Calculated properties

Compound; Case; Functional; Remark; Surface reaction energy ΔE, each adsorbate in its own cell [eV]
elementary step IrH(PF3)4* → Ir(PF3)4* + H* on N-covered Ir(111) with 3.7 preadsorbed N atoms per nm²; 1.61 nm² surface supercell; RPBE//rev-vdW-DF2; "this method puts whole depositions too far uphill; an adsorbed state may be short-lived"; 0.54
bond scission of adsorbed CCCHCHO that gives CHCHCC* and O* on rhodium (100); -; RPBE//rev-vdW-DF2; not checked against measurements; 0.00